[HISS] N dangling bond (backed by two Si) with Se in place of the N near the interface of SiO2 on Si3N4, 6.0 Å into the a-Si3N4 from interface 2 (remark: one site in one model; the glass itself may hold the carrier; the same calculation in HSE06 missed its lab check): +2/+1 CTL referenced to the VBM of amorphous Si3N4 = 0.72 eV, +1/0 CTL referenced to the VBM of amorphous Si3N4 = 0.94 eV